DFT results

low-density amorphous InGaZnO4 (4.75 g/cm³), In atom (bonded to 5 O; 3.54 Å from the defect) at interstitial H (charge +1; as a hydroxyl; nearest metals Zn at 2.4 Å, In at 2.5 Å, Zn at 2.8 Å, Zn at 2.9 Å and Ga at 3.2 Å); HSE06 on r2SCAN geometries (remark: such values missed their lab check, which had only other elements; a learned potential made the glass; includes a lasting rearrangement of the glass); nuclear quadrupole interaction constant C_Q(¹¹⁵In) -90 MHz